First-principles data

r²SCAN+rVV10 predicts that a shorted capacitor of polar (Pca21) ZrO2 (001) between Mo(110) electrodes (8 cation planes thick, bcc Mo strained to fit the film, abrupt single-domain model, polarization counted from cubic fluorite, with 1 O added for each outermost cation at its top interface, polarized toward the top interface, at the interface that the polarization points toward) (remark: not checked against measurements) has a distance from the film's outermost cations to the electrode's first plane of 2.72 Å, a buckling of the electrode's first plane of 0.53 Å, a Bader charge of the nearer half of the electrode of 6.96 e/nm², a mean Bader charge of the film's outermost O of -1.23 e and a greatest height of the film's O beyond its outermost cations of 1.34 Å. r²SCAN+rVV10 gives a shorted metal-ferroelectric-metal structure of Pca2_1 Hf0.5Zr0.5O2(111) with Ru(0001) as top and bottom electrodes (6 cation planes thick, ordered alloy, hcp Ru strained to fit the film, abrupt single-domain model, polarization counted from cubic fluorite, with Mg in place of all the outermost cations and 1 O removed for each outermost cation at its top interface, polarized toward the top interface, at the interface that the polarization points away from) (remark: not checked against measurements) a distance from the film's outermost cations to the electrode's first plane of 2.89 Å, a buckling of the electrode's first plane of 0.15 Å, a Bader charge of the nearer half of the electrode of 1.35 e/nm², a mean Bader charge of the film's outermost O of -1.25 e and a greatest height of the film's O beyond its outermost cations of 0.98 Å. r²SCAN+rVV10 gives (0001)-oriented wurtzite Al0.67Sc0.33N between short-circuited titanium-terminated TiN(111) electrodes (8 cation planes thick, ordered alloy with zigzag chains of the rarer cation, rock-salt TiN strained to fit the film, single domain, with Si in place of all the outermost cations at its top interface, polarized toward the top interface, at the interface that the polarization points toward) (remark: not checked against measurements; the electrode is strained by up to 5.6%; the film reconstructed here) a distance from the film's outermost cations to the electrode's first plane of 2.10 Å, a buckling of the electrode's first plane of 0.15 Å, a Bader charge of the nearer half of the electrode of 6.36 e/nm², a mean Bader charge of the film's outermost N of -2.27 e and a greatest height of the film's N beyond its outermost cations of -0.44 Å. r²SCAN+rVV10 predicts that (0001)-oriented wurtzite Al0.86B0.14N between short-circuited tantalum-terminated TaN(111) electrodes (8 cation planes thick, ordered alloy with zigzag chains of the rarer cation, rock-salt TaN strained to fit the film, single domain, at the interface that the polarization points toward) (remark: not checked against measurements; an interface reacted; the film reconstructed here) has a distance from the film's outermost cations to the electrode's first plane of 2.51 Å, a buckling of the electrode's first plane of 0.36 Å, a Bader charge of the nearer half of the electrode of -0.17 e/nm², a mean Bader charge of the film's outermost N of -2.33 e and a greatest height of the film's N beyond its outermost cations of 1.15 Å. r²SCAN+rVV10 gives an MFM capacitor at 0 V (ferroelectric: tetragonal P4mm BaTiO3 (001), both electrodes: Cr (001)) (17 cation planes thick, ending in BaO, bcc Cr strained to fit the film, started as one domain, polarity named as it started, at the interface that the polarization points toward) (remark: not checked against measurements; the film split into two opposed domains, so its polarization and field are only means) a distance from the film's outermost cations to the electrode's first plane of 2.55 Å, a buckling of the electrode's first plane of 0.40 Å, a Bader charge of the nearer half of the electrode of 2.10 e/nm², a mean Bader charge of the film's outermost O of -1.25 e and a greatest height of the film's O beyond its outermost cations of 0.60 Å. r²SCAN+rVV10 predicts that a shorted MIM structure with iridium-terminated IrAl(001) plates and a (001)-oriented P4mm KNbO3 insulator (16 cation planes thick, ending in NbO2 below and KO above, CsCl-type IrAl strained to fit the film, abrupt single-domain model, polarized toward the top interface, at the interface that the polarization points away from) (remark: not checked against measurements; the electrode is strained by up to 6.1%) has a distance from the film's outermost cations to the electrode's first plane of 2.12 Å, a buckling of the electrode's first plane of 0.01 Å, a Bader charge of the nearer half of the electrode of 0.57 e/nm², a mean Bader charge of the film's outermost O of -1.15 e and a greatest height of the film's O beyond its outermost cations of 0.03 Å. r²SCAN+rVV10 predicts that a shorted capacitor of polar (Pca21) ZrO2 (001) between W(110) electrodes (8 cation planes thick, bcc W strained to fit the film, abrupt single-domain model, polarization counted from cubic fluorite, with 1/2 O removed and 1/2 F added for each outermost cation at its top interface, polarized away from the top interface, at the interface that the polarization points away from) (remark: not checked against measurements) has a distance from the film's outermost cations to the electrode's first plane of 2.98 Å, a buckling of the electrode's first plane of 0.31 Å, a Bader charge of the nearer half of the electrode of 1.46 e/nm², a mean Bader charge of the film's outermost F of -0.79 e, a mean Bader charge of the film's outermost O of -1.28 e and a greatest height of the film's F beyond its outermost cations of 1.06 Å. r²SCAN+rVV10 predicts that a shorted capacitor of wurtzite Al0.86Sc0.14N (0001) between Co(0001) electrodes (8 cation planes thick, ordered alloy with zigzag chains of the rarer cation, hcp Co strained to fit the film, abrupt single-domain model, at the interface that the polarization points toward) (remark: not checked against measurements; an electrode reconstructed) has a distance from the film's outermost cations to the electrode's first plane of 2.40 Å, a buckling of the electrode's first plane of 0.36 Å, a Bader charge of the nearer half of the electrode of -4.93 e/nm², a mean magnetic moment in the electrode's first plane of 1.73 μB, a mean Bader charge of the film's outermost N of -2.31 e and a greatest height of the film's N beyond its outermost cations of -0.54 Å. r²SCAN+rVV10 gives a shorted capacitor of polar (Pca21) Hf0.5Zr0.5O2 (001) between Si-ended CoSi2(001) electrodes (8 cation planes thick, ordered alloy, fluorite-type CoSi2 strained to fit the film, abrupt single-domain model, polarization counted from cubic fluorite, with 1/2 O removed and 1/2 F added for each outermost cation at its top interface, polarized toward the top interface, at the interface that the polarization points toward) (remark: not checked against measurements; the electrode is strained by up to 5.1%) a distance from the film's outermost cations to the electrode's first plane of 2.34 Å, a buckling of the electrode's first plane of 0.20 Å, a Bader charge of the nearer half of the electrode of -1.35 e/nm², a mean Bader charge of the film's outermost F of -0.80 e, a mean Bader charge of the film's outermost O of -1.50 e and a greatest height of the film's F beyond its outermost cations of -0.21 Å. r²SCAN+rVV10 gives a shorted metal-ferroelectric-metal structure of Pca2_1 HfO2(111) with Ru(0001) as top and bottom electrodes (10 cation planes thick, hcp Ru strained to fit the film, abrupt single-domain model, polarization counted from cubic fluorite, at the interface that the polarization points toward) (remark: not checked against measurements) a distance from the film's outermost cations to the electrode's first plane of 2.80 Å, a buckling of the electrode's first plane of 0.16 Å, a Bader charge of the nearer half of the electrode of -0.77 e/nm², a mean Bader charge of the film's outermost O of -1.27 e and a greatest height of the film's O beyond its outermost cations of 0.79 Å. r²SCAN+rVV10 predicts that a shorted capacitor of polar (Pca21) ZrO2 (001) between Ti-ended TiC(111) electrodes (8 cation planes thick, rock-salt TiC strained to fit the film, abrupt single-domain model, polarization counted from cubic fluorite, at the interface that the polarization points toward) (remark: not checked against measurements; the film became distorted at an interface; the film reconstructed here) has a distance from the film's outermost cations to the electrode's first plane of 2.72 Å, a buckling of the electrode's first plane of 0.12 Å, a Bader charge of the nearer half of the electrode of 5.79 e/nm², a mean Bader charge of the film's outermost O of -1.40 e and a greatest height of the film's O beyond its outermost cations of 1.57 Å. r²SCAN+rVV10 predicts that a shorted metal-ferroelectric-metal structure of Pca2_1 Hf0.5Zr0.5O2(001) with W(110) as top and bottom electrodes (8 cation planes thick, ordered alloy, bcc W strained to fit the film, abrupt single-domain model, polarization counted from cubic fluorite, with Ta in place of the metal of the electrode's first plane at its top interface, polarized away from the top interface, at the interface that the polarization points away from) (remark: not checked against measurements) has a distance from the film's outermost cations to the electrode's first plane of 2.88 Å, a buckling of the electrode's first plane of 0.23 Å, a Bader charge of the nearer half of the electrode of 4.70 e/nm², a mean Bader charge of the film's outermost O of -1.35 e and a greatest height of the film's O beyond its outermost cations of 1.54 Å. r²SCAN+rVV10 predicts that (0001)-oriented wurtzite ZnO between short-circuited carbon-terminated TaC(111) electrodes (8 cation planes thick, rock-salt TaC strained to fit the film, abrupt single-domain model, at the interface that the polarization points toward) (remark: not checked against measurements) has a distance from the film's outermost cations to the electrode's first plane of 2.03 Å, a buckling of the electrode's first plane of 0.00 Å, a Bader charge of the nearer half of the electrode of -3.34 e/nm², a mean Bader charge of the film's outermost O of -1.26 e and a greatest height of the film's O beyond its outermost cations of -0.70 Å. r²SCAN+rVV10 gives a shorted capacitor of polar (Pca21) ZrO2 (111) between Ru(0001) electrodes (6 cation planes thick, hcp Ru strained to fit the film, abrupt single-domain model, polarization counted from cubic fluorite, with 1/2 O removed for each outermost cation at its top interface, polarized away from the top interface, at the interface that the polarization points away from) (remark: not checked against measurements) a distance from the film's outermost cations to the electrode's first plane of 2.59 Å, a buckling of the electrode's first plane of 0.17 Å, a Bader charge of the nearer half of the electrode of -2.19 e/nm², a mean Bader charge of the film's outermost O of -1.27 e and a greatest height of the film's O beyond its outermost cations of 0.55 Å. r²SCAN+rVV10 predicts that a shorted metal-ferroelectric-metal structure of Pca2_1 HfO2(001) with Mo(110) as top and bottom electrodes (8 cation planes thick, bcc Mo strained to fit the film, abrupt single-domain model, polarization counted from cubic fluorite, with 1/2 N added for each outermost cation at its top interface, polarized away from the top interface, at the interface that the polarization points away from) (remark: not checked against measurements) has a distance from the film's outermost cations to the electrode's first plane of 2.98 Å, a buckling of the electrode's first plane of 0.34 Å, a Bader charge of the nearer half of the electrode of 7.31 e/nm², a mean Bader charge of the film's outermost N of -1.33 e, a mean Bader charge of the film's outermost O of -1.23 e and a greatest height of the film's N beyond its outermost cations of 1.81 Å. r²SCAN+rVV10 predicts that a shorted capacitor of tetragonal (P4mm) BaTiO3 (001) on SrO-ended SrRuO3(001) and under SrO-ended SrVO3(001) (17 cation planes thick, ending in TiO2, cubic perovskite SrRuO3 and cubic perovskite SrVO3 strained to fit the film, abrupt single-domain model, polarized away from the top interface, at the interface that the polarization points toward) (remark: not checked against measurements) has a distance from the film's outermost cations to the electrode's first plane of 1.88 Å, a buckling of the electrode's first plane of 0.11 Å, a Bader charge of the nearer half of the electrode of 0.58 e/nm², a mean Bader charge of the film's outermost O of -1.31 e and a greatest height of the film's O beyond its outermost cations of -0.08 Å. r²SCAN+rVV10 gives an MFM capacitor at V = 0 (film: Pca21 Hf0.5Zr0.5O2 (001), both electrodes: RuO2 (100) with O termination) (8 cation planes thick, ordered alloy, rutile RuO2 strained to fit the film, abrupt single-domain model, polarization counted from cubic fluorite, with 1/2 O removed and 1/2 N added for each outermost cation at its top interface, polarized away from the top interface, at the interface that the polarization points away from) (remark: not checked against measurements; an electrode reconstructed) a distance from the film's outermost cations to the electrode's first plane of 1.62 Å, a buckling of the electrode's first plane of 0.47 Å, a Bader charge of the nearer half of the electrode of -2.06 e/nm², a mean Bader charge of the film's outermost N of -0.53 e, a mean Bader charge of the film's outermost O of -1.14 e and a greatest height of the film's N beyond its outermost cations of 1.50 Å. r²SCAN+rVV10 gives a shorted Pt(110)/t-Hf0.5Zr0.5O2(100) (P42/nmc)/Pt(110) capacitor (8 cation planes thick, ordered alloy, clamped to the polar phase's lattice, pseudocubic indices, fourfold axis in the plane along the polar phase's long axis, fcc Pt strained to fit the film, abrupt single-domain model, at the narrower of its two interfaces) (remark: not checked against measurements; the electrode is strained by up to 5.7%; an electrode reconstructed; the film reconstructed here) a distance from the film's outermost cations to the electrode's first plane of 2.59 Å, a buckling of the electrode's first plane of 0.69 Å, a Bader charge of the nearer half of the electrode of -0.55 e/nm², a mean Bader charge of the film's outermost O of -1.14 e and a greatest height of the film's O beyond its outermost cations of 1.14 Å. r²SCAN+rVV10 gives a shorted MIM structure with nickel-terminated NiAl(001) plates and a (001)-oriented P4mm PbZr0.5Ti0.5O3 insulator (17 cation planes thick, ending in PbO, ordered alloy, CsCl-type NiAl strained to fit the film, abrupt single-domain model, at the interface that the polarization points toward) (remark: not checked against measurements) a distance from the film's outermost cations to the electrode's first plane of 2.25 Å, a buckling of the electrode's first plane of 0.42 Å, a Bader charge of the nearer half of the electrode of -0.53 e/nm², a mean Bader charge of the film's outermost O of -1.23 e and a greatest height of the film's O beyond its outermost cations of -0.13 Å. r²SCAN+rVV10 predicts that an MFM capacitor at V = 0 (film: Pca21 Hf0.5Zr0.5O2 (001), both electrodes: HfN (111) with N termination) (8 cation planes thick, ordered alloy, rock-salt HfN strained to fit the film, abrupt single-domain model, polarization counted from cubic fluorite, at the interface that the polarization points toward) (remark: not checked against measurements; the electrode is strained by up to 5.3%; an electrode reconstructed; the film reconstructed here) has a distance from the film's outermost cations to the electrode's first plane of 3.32 Å, a buckling of the electrode's first plane of 2.88 Å, a Bader charge of the nearer half of the electrode of -1.02 e/nm², a mean Bader charge of the film's outermost O of -1.30 e and a greatest height of the film's O beyond its outermost cations of 1.43 Å. r²SCAN+rVV10 gives a shorted capacitor of wurtzite Zn0.67Mg0.33O (0001) between Al-ended RhAl(001) electrodes (8 cation planes thick, ordered alloy with zigzag chains of the rarer cation, CsCl-type RhAl strained to fit the film, single domain, at the interface that the polarization points away from) (remark: not checked against measurements; the electrode is strained by up to 5.8%; an interface reacted) a distance from the film's outermost cations to the electrode's first plane of 2.46 Å, a buckling of the electrode's first plane of 0.04 Å, a Bader charge of the nearer half of the electrode of 7.52 e/nm², a mean Bader charge of the film's outermost O of -1.54 e and a greatest height of the film's O beyond its outermost cations of 0.71 Å. r²SCAN+rVV10 predicts that a shorted capacitor of wurtzite Al0.67Sc0.33N (0001) between Mo(110) electrodes (8 cation planes thick, ordered alloy with zigzag chains of the rarer cation, bcc Mo strained to fit the film, abrupt single-domain model, with Pt in place of the metal of the electrode's first plane at its top interface, polarized away from the top interface, at the interface that the polarization points toward) (remark: not checked against measurements; an electrode reconstructed) has a distance from the film's outermost cations to the electrode's first plane of 2.60 Å, a buckling of the electrode's first plane of 0.38 Å, a Bader charge of the nearer half of the electrode of -2.96 e/nm², a mean Bader charge of the film's outermost N of -2.21 e and a greatest height of the film's N beyond its outermost cations of -0.36 Å. r²SCAN+rVV10 predicts that a polar o-phase (Pca21) Hf0.5Zr0.5O2 (111) layer between two grounded Rh (111) contacts (6 cation planes thick, ordered alloy, fcc Rh strained to fit the film, abrupt single-domain model, polarization counted from cubic fluorite, with 1/2 O added and 1/2 H added for each outermost cation at its top interface, polarized away from the top interface, at the interface that the polarization points away from) (remark: not checked against measurements) has a distance from the film's outermost cations to the electrode's first plane of 3.58 Å, a buckling of the electrode's first plane of 0.19 Å, a Bader charge of the nearer half of the electrode of 2.86 e/nm², a mean Bader charge of the film's outermost H of 0.60 e, a mean Bader charge of the film's outermost O of -1.21 e and a greatest height of the film's H beyond its outermost cations of 1.76 Å. r²SCAN+rVV10 predicts that an MFM capacitor at V = 0 (film: Pca21 HfO2 (001), both electrodes: TiN (111) with Ti termination) (8 cation planes thick, rock-salt TiN strained to fit the film, abrupt single-domain model, polarization counted from cubic fluorite, with 1/2 O added for each outermost cation at its top interface, polarized toward the top interface, at the interface that the polarization points away from) (remark: not checked against measurements) has a distance from the film's outermost cations to the electrode's first plane of 2.77 Å, a buckling of the electrode's first plane of 0.14 Å, a Bader charge of the nearer half of the electrode of 6.31 e/nm², a mean Bader charge of the film's outermost O of -1.40 e and a greatest height of the film's O beyond its outermost cations of 1.65 Å. r²SCAN+rVV10 predicts that (0001)-oriented wurtzite Al0.86B0.14N between short-circuited titanium-terminated TiN(111) electrodes (8 cation planes thick, ordered alloy with zigzag chains of the rarer cation, rock-salt TiN strained to fit the film, single domain, at the interface that the polarization points away from) (remark: not checked against measurements; an interface reacted) has a distance from the film's outermost cations to the electrode's first plane of 2.52 Å, a buckling of the electrode's first plane of 0.18 Å, a Bader charge of the nearer half of the electrode of 6.31 e/nm², a mean Bader charge of the film's outermost N of -2.29 e and a greatest height of the film's N beyond its outermost cations of 1.08 Å. r²SCAN+rVV10 gives a shorted capacitor of wurtzite Al0.75Y0.25N (0001) between Zr(0001) electrodes (8 cation planes thick, ordered alloy with zigzag chains of the rarer cation, hcp Zr strained to fit the film, single domain, at the interface that the polarization points away from) (remark: not checked against measurements; an interface reacted) a distance from the film's outermost cations to the electrode's first plane of 2.28 Å, a buckling of the electrode's first plane of 0.10 Å, a Bader charge of the nearer half of the electrode of 16.52 e/nm², a mean Bader charge of the film's outermost N of -2.10 e and a greatest height of the film's N beyond its outermost cations of 3.56 Å. r²SCAN+rVV10 predicts that a shorted capacitor of polar (Pca21) ZrO2 (001) between B-ended TiB2(0001) electrodes (8 cation planes thick, AlB2-type TiB2 strained to fit the film, abrupt single-domain model, polarization counted from cubic fluorite, at the interface that the polarization points away from) (remark: not checked against measurements) has a distance from the film's outermost cations to the electrode's first plane of 2.61 Å, a buckling of the electrode's first plane of 0.23 Å, a Bader charge of the nearer half of the electrode of 4.27 e/nm², a mean Bader charge of the film's outermost O of -1.49 e and a greatest height of the film's O beyond its outermost cations of 1.39 Å.